Computed values

MgZnO₂ (Pmc21) with 6.25% of the Zn sites occupied by Mo (1.3×10²¹ cm⁻³), ordered alloy, periodic array of neutral dopants, at the undoped r2SCAN lattice, site symmetry 1, no spin-orbit coupling by LAK on r2SCAN geometries (remark: not checked against measurements; another form is close in energy, and other methods may prefer it; its carriers are neither clearly free nor bound) => net magnetic moment per dopant 3.94 μ_B, local magnetization on Mo 2.79 μ_B, magnetic moment on the neighbours of Mo 0.32 μ_B
O vacancy with added NH near the interface of amorphous HfO₂ on amorphous InGaZn₄O₇, z = 0.2 Å into amorphous HfO₂, with z = 0 at interface 1 by HSE06 (remark: one site in one model; the defect moves or rebonds away from this site; a lower structure may be missing; the passivant doesn't stay bonded at the defect; includes a wider rearrangement of the stack; not checked against measurements) => binding energy of NH relative to the free radical (Fermi energy at the centre of the band gap of amorphous InGaZn₄O₇, positive if favourable) 2.01 eV
zinc-blende GaP (F-43m), N on P's site next to a vacancy of Ga, charge -2, spin 1/2, about C1 symmetry, nucleus: P with 4 Ga at 2.36 to 2.38 Å, 3.94 Å from the atom with the most spin by HSE06 => spin density integrated over the atom's Voronoi cell 0.026 electrons, atomic s spin population ρs (PAW sphere) 0.001 electrons, p-projected spin magnetization within the atom's PAW sphere 0.016 electrons
hydroxylated wurtzite ZnO(0001), with 5.6 bridging OH per nm², ordered monolayer of the aminosilane C12H29NSi (O-H* + R-SiMe2(NMe2) → O-SiMe2R* + HNMe2, R = octyl), 2.77 molecules per nm², 1 per cell by r2SCAN+rVV10 on rev-vdW-DF2 geometries (remark: not checked against measurements; the polar slab has an unscreened field) => ΔE_rxn per molecule (vs uncoated surface + gas, negative if favourable) -1.42 eV
Br/CoSi₂(111) (Si-Co-Si trilayer termination) at 0.9 Br nm⁻², from the clean surface, 1.10 nm² supercell by RPBE//r2SCAN+rVV10 => surface work function 4.90 eV, shift in work function (ΔΦ) caused by the surface modification -0.15 eV
Sb at the coincidence interface of Mo(110) with β-Si3N4(0001), one solute atom per 1.05 nm², matched at 15:2 surface cells, rotated by 19.5°, Si3N4 strained by 3.6% and 1.5% by r2SCAN (remark: not checked against measurements; an idealized interface, with no sites tried inside the Si3N4) => segregation energy at the most stable site, relative to a substitutional site in bulk Mo (negative = favorable segregation) -1.45 eV
reaction Ni(CH3CH(CH2)CH3)Cl* → Ni(CH3C(CH2)CH3)Cl* + H* on Al-terminated NiAl(100) by harmonic transition-state theory on optB88-vdW//rev-vdW-DF2 (remark: the same calculation in rev-vdW-DF2 missed its lab check on barriers; a bond is so stretched that an adsorbate may be little more than its pieces; the barrier may be too low, as DFT didn't follow the whole path) => 300 °C reverse rate constant per site at unit coverages, log10(k/s⁻¹) 6.0
HfZrO4 (Pc), La on Hf's site next to Ta on Hf's site, polar orthorhombic phase, Hf and Zr in alternate (001) planes, charge -2, atom: Ta with 7 O at 1.99 to 2.46 Å, part of the defect by HSE06 ΔSCF on r2SCAN geometries (remark: such values missed their lab check, which had only other elements; the ground state's spin is unsure; the frozen core may make Ta's shifts 10 to 20% too large) => ΔEB(Ta 4f) relative to Ta_Hf (q = +1) -2.71 eV
H2 adsorbed on Ru/Si-terminated CsCl-type RuSi(110) precovered with 14.4 Si per nm², 0.97 nm² cell by optB88-vdW//rev-vdW-DF2 (remark: the same calculation in rev-vdW-DF2 missed its lab check on clean surfaces; it binds differently on the clean surface) => ΔE_ads relative to the clean surface (positive = weaker adsorption) 0.19 eV
Ru(acac)3* → Ru(CH₃C(O)CHC(CH₂)O)(acac)2* + H* step on ruthenium (0001) bearing 5.7 adsorbed NH per nm², 1.59 nm² cell, acac: acetylacetonate by harmonic transition-state theory on r2SCAN+rVV10//rev-vdW-DF2 (remark: the same calculation in rev-vdW-DF2 missed its lab check on clean surfaces' barriers; may be too fast, as any rise to the separated fragments isn't counted) => log10 of the forward rate coefficient in s⁻¹ at 200 °C 11.9, log10 of the forward rate coefficient in s⁻¹ at 300 °C 11.9, log10 of the forward rate coefficient in s⁻¹ at 400 °C 12.0
monoclinic HfO₂ (P2₁/c), Y substituting for Hf complexed with W substituting for Hf, charge 0, spin 1/2, about C1 symmetry, nucleus: Y with 7 O at 2.16 to 2.35 Å, part of the defect, 3.31 Å from the atom with the most spin by HSE06 (remark: hardly checked against measurements for such a metal; the isotropic part lacks core polarization) => smallest-magnitude principal value of the ⁸⁹Y hyperfine tensor -3.62 MHz, intermediate-magnitude principal component of A(⁸⁹Y) -3.80 MHz, largest-magnitude principal component of A(⁸⁹Y) -4.71 MHz
(100) face of Si₀.₅Ge₀.₅ with a dimer reconstruction of 2×1 periodicity and one chemisorbed chlorine per dimer atom, recoil ejection of SiCl from the surface, kick 25° from the outward normal at a random open azimuth to the group SiCl as a whole, which has 3 Si-Ge bonds to the surface and whose Si lies 2.03 Å below the highest atom, 1.22 nm² cell at 0 K, one trajectory after a recoil of 7.851 eV by r2SCAN molecular dynamics => normal translational energy of SiCl at t = 135.42 fs 1.05 eV, normal translational energy of SiCl at t = 165.8 fs 0.82 eV, normal translational energy of SiCl at t = 200.35 fs 0.67 eV, normal translational energy of SiCl at t = 235.75 fs 0.61 eV
SiO₂ on InGaZnO₄ (both amorphous), O atom (bonded to 1 O at 1.43 Å and 1 Si at 1.65 Å with an angle of 107°; bonded to the added O; 1.2 Å into the amorphous SiO2 from the interface) at interstitial O (charge 0; 1.6 Å into the amorphous SiO2 from the interface) in a stack by HSE06 ΔSCF (remark: atoms' shifts narrowly missed their lab check; one small model of the interface) => change in the same atom's O 1s binding energy on introducing the defect 1.37 eV
4H-SiC, Ti substituting for Si complexed with P substituting for C, lowest-energy structure taken separately for each charge by r2SCAN (remark: not checked against measurements) => minimum principal component of the elastic dipole tensor, charge state +1, Fermi level at the valence band maximum (positive for expansion) 6.8 eV, middle eigenvalue of the elastic dipole tensor, charge state +1, EF at the valence band maximum (positive for lattice expansion) 29.7 eV, most positive principal value of the elastic dipole tensor for charge state +1, Fermi level pinned at the VBM (positive for an expansive defect) 29.7 eV
vapor-phase conversion of PtCl₂(CO)₂ into PtH(SiCl₃)Cl₂(CO)₂ via SiHCl₃ oxidative addition by ωB97X-D3(BJ) => singlet TS entropy relative to isolated reactants (T = 298 K, p = 1 bar) -160.7 J/(mol K), ΔE_ZPE (singlet TS minus separated reactants) -3.3 kJ mol⁻¹
silicon (100) surface, initially bare with p(2×2) buckled dimers, with 10.2 × 10¹⁴ I atoms/cm² adsorbed, 1.18 nm² supercell by r2SCAN+rVV10 (remark: a rebuilt layer, which a real surface needn't reach) => mean Bader charge on the unmodified surface, lifted Si bonded to 3 added I -0.35 e, Bader charge after modification (mean), lifted surface Si bonded to 3 added I 1.36 e